{"compound": "SiGe", "space_group": "#187", "method": "PBEsol", "remark": "doubtful: two programs disagree under PBEsol", "κ_l,avg (300 K) [W m⁻¹ K⁻¹]": 72.14, "c-axis κ_lat at room temperature [W m⁻¹ K⁻¹]": 56.69}
{"compound": "InGaSTe", "space_group": "#164", "method": "rVV10", "lowest Γ-point phonon frequency excluding acoustic modes (imaginary reported as negative) [1/cm]": 19.68}